Calculated properties

compound & system & theory & average N–host bond length for N in the third atomic layer [Å] & mean length of the N atom's bonds to the host (in the fifth atomic layer) [Å] & mean length of the N atom's bonds to the host (in the seventh atomic layer) [Å] \\
\hline
clean mixed-dimer InP(001)-(2×4) surface & neutral N atom on P's site, 2.77 nm² cell & r2SCAN+rVV10 & 2.23 & 2.23 & 2.23 \\